r2SCAN + SOC gives AlBe<sub>2</sub>LiS<sub>4</sub> [No. 121] a r2SCAN gap with the coupling of 3.68 eV.
r2SCAN + SOC predicts that C<sub>6</sub>H<sub>8</sub>ClCuN<sub>2</sub> [No. 15] has a r2SCAN gap with the coupling of 1.48 eV.